amorphous InGaZnO4 with 6.9 OH per nm², surface Ga atom (bonded to 5 O; 4.3 Å below the adsorbate-free surface's top heavy atom) beside intact adsorbed SiF4, coverage 0.86 per nm²
functional: HSE06 ΔSCF on r2SCAN+rVV10 geometries
remark: its lab check passed, but had no case like this; one small patch, and a learned potential made the glass; the surface is metastable, as it has a lower form; its calibration, in a metal, may not carry over; a bond of the surface opens
Ga 2p3/2 BE (vs. E_vac of the adsorbate-free surface, one-point calibration to experiment): 1122.09 eV

(101) surface of α-cristobalite SiO2 with 4.9 fluorine atoms per square nanometer, etch step (*O)2SiF2 + CH3F(g) → (*O)SiF3 + *OCH3 (CH3F breaking the Si-O back bond; once the site has reacted with 1 HF), simulation cell of 1.63 nm²
functional: r2SCAN+rVV10
E_HOMO (slab, before reaction, vs. vacuum): -9.26 eV
position of the slab's lowest empty level prior to reaction, with the vacuum level set to zero: -2.27 eV
change in outward dipole moment per cell from the initial surface to the transition state: 0.29 e Å

clean (0001) surface of ruthenium, Cl atom (in C3H7Cl2Si; bonded to Si, and to Ru of the surface; one of 2 alike) of reacted Si(nPr)Cl3 (split into C3H7Cl2Si (on Ru) and Cl (on Ru)), adsorbed at a surface density of 0.99 × 10¹⁴ per cm²
functional: r2SCAN ΔSCF on r2SCAN+rVV10 geometries
remark: its lab check passed, but had no case like this; other products may be lower
binding energy of the Cl 2p3/2 photoemission line (zero at the Fermi level, calibrated using one measured line): 199.14 eV

hydroxylated monoclinic HfO2 (-111) facet with 2.3 terminal OH and 2.3 μ-OH groups per nm², C atom (bonded to O and Mo, and to O of the surface) of intact adsorbed Mo(CO)6, adsorbed at a surface density of 0.76 × 10¹⁴ per cm²
functional: HSE06 ΔSCF on r2SCAN+rVV10 geometries
remark: its lab check passed, but had no case like this; a bond of the surface opens; less sure, as electrons probably drifted into a level that the hole pulls down
C 1s BE (vs. E_vac of the adsorbate-free surface, one-point calibration to experiment): 292.47 eV